Simulation summary

formula; symmetry; system; functional; result
Heusler Fe₂MnSi; -; +1.6% biaxial strain in the (110) plane, other dimensions held; MVS; "DOS within ~0.2 eV of EF 0.953 states/eV per atom; average band velocity magnitude at EF 3.171 10⁵ m/s; spin polarization near the Fermi level -49.44 %; largest local spin magnetic moment μ_spin 2.822 μ_B"
AlInAsSb; Pmmn, #59; -; PBEsol; DOS within ~0.2 eV of EF 0.364 states/eV per atom